{"formula": "SiC", "sg": "P6₃mc", "case": "O interstitial at the C core of the vacancy-type Frank partial, 4H polytype, b = 1/4[0001], line direction ⟨11-20⟩, fault plane (0001), lowest-energy core found, one defect every 12.3 Å along the line", "xc": "HSE06 on r2SCAN geometries", "remark": "the same calculation in r2SCAN missed its lab check in Si; the clean core has a lower form, which was corrected for", "defect–dislocation interaction energy, attraction counted as positive, Fermi energy 0.74 eV above the valence band edge [eV]": 5.54, "defect–dislocation interaction energy, attraction counted as positive, Fermi energy 2.27 eV above the valence band edge [eV]": 4.17}
{"formula": "Si", "sg": "Fd-3m", "case": "Ga on Si's site at the perfect screw dislocation, Burgers vector 1/2⟨110⟩, line along ⟨110⟩, core structure: glide set, reconstructed with a double period, one defect per 15.4 Å of line", "xc": "r2SCAN meta-GGA", "remark": "this method missed its lab check", "binding energy to the dislocation in charge state -1 (positive = attractive) [eV]": 0.24}
{"formula": "InP", "sg": "F4̄3m", "case": "Ni_In at the P-core Lomer edge dislocation, Burgers vector 1/2⟨110⟩, line along ⟨110⟩, glide plane (001), core structure: 5/7 ring, one defect per 16.7 Å of line", "xc": "HSE06 on r2SCAN geometries", "remark": "the same calculation in r2SCAN missed its lab check in Si; includes the potential of a charged line, which depends on the cell; the crystal between the cell's cores is strongly sheared", "defect–dislocation interaction energy, attraction counted as positive, Fermi energy 0.44 eV above the valence band edge [eV]": 0.80, "defect–dislocation interaction energy, attraction counted as positive, Fermi energy 0.91 eV above the valence band edge [eV]": 0.80}
{"formula": "GaAs", "sg": "F4̄3m", "case": "Ge substituting for Ga at the As core of a 30° Shockley partial, Burgers vector 1/6⟨112⟩, line along ⟨110⟩, glide plane (111), core structure: glide set, with its core atoms paired along the line, one defect per 16.0 Å of line", "xc": "dielectric-dependent r2SCAN hybrid on r2SCAN geometries", "remark": "the same calculation in r2SCAN missed its lab check in Si; only the best place tried, as it's hardly bound or is repelled; includes the potential of a charged line, which depends on the cell", "binding energy to the dislocation in charge state +1 (positive = attractive) [eV]": 0.01}
{"formula": "GaP", "sg": "F4̄3m", "case": "Cu substituting for Ga at the Ga core of a 30° Shockley partial, Burgers vector 1/6⟨112⟩, line along ⟨110⟩, glide plane (111), core structure: glide set, with its core atoms paired along the line, one defect per 15.4 Å of line", "xc": "r2SCAN meta-GGA", "remark": "this method missed its lab check in Si", "defect–dislocation interaction energy, attraction counted as positive, Fermi energy 0.42 eV above the valence band edge [eV]": 1.43, "defect–dislocation interaction energy, attraction counted as positive, Fermi energy 1.47 eV above the valence band edge [eV]": -0.12}
{"formula": "Ta", "sg": "Im-3m", "case": "Nb on Ta's site at the ⟨100⟩ edge dislocation, Burgers vector ⟨100⟩, line along ⟨011⟩, glide plane (011), one defect per 9.3 Å of line", "xc": "r2SCAN on PBEsol geometries", "remark": "this method missed its lab check", "Eb to the dislocation, positive if attractive [eV]": 0.11}
{"formula": "AlSb", "sg": "F-43m", "case": "Ga on Al's site at the Sb core of the 30° Shockley partial, Burgers vector 1/6⟨112⟩, line along ⟨110⟩, glide plane (111), core structure: glide set, with its core atoms paired along the line, one defect per 17.5 Å of line", "xc": "r2SCAN meta-GGA", "remark": "this method missed its lab check in Si", "binding energy to the dislocation in charge state 0 (positive = attractive) [eV]": 0.03}
{"formula": "W", "sg": "Im3̄m", "case": "substitutional Pt (W site) at the mixed-character 1/2⟨111⟩ dislocation with 71° between line and Burgers vector, 1/2⟨111⟩(110) slip system, dislocation line along ⟨111⟩, one defect every 8.2 Å along the dislocation", "xc": "RPBE on PBEsol geometries", "remark": "the same calculation in r2SCAN missed its lab check", "Eb to the dislocation, positive if attractive [eV]": 1.26}